{"compound": "defect complex V_O + 2 F near the heterointerface of an amorphous HfO2 film on amorphous SiO2", "system": "0.8 Å into the amorphous SiO2 from interface 1", "method": "DFT-r2SCAN", "remark": "one site in one model; not checked against measurements", "EB (bound if positive) relative to 2 separate interstitial F atoms at 4.8 Å in a-SiO2, for EF = E_midgap(a-HfO2) [eV]": 4.13, "energy gained by binding 2 separate interstitial F atoms from 4.8 Å into a-SiO2 (positive if bound), EF at the bottom of the a-HfO2 conduction band [eV]": -0.31}
{"compound": "amorphous oxide with a metal composition of In:Ga:Zn = 4:1:1", "system": "O atom (bonded to 1 In, 1 Ga and 1 Zn; 2.86 Å from the defect) at interstitial H (charge -1; as H on metal; nearest metals Ga at 1.6 Å, Zn at 1.8 Å, In at 2.5 Å, Zn at 2.7 Å and Ga at 3.1 Å)", "method": "HSE06 on r2SCAN geometries", "remark": "such values missed their lab check; a learned potential made the glass; usually not the lowest form at this charge; includes a lasting rearrangement of the glass", "nuclear quadrupole coupling constant C_Q of ¹⁷O [MHz]": 4.12}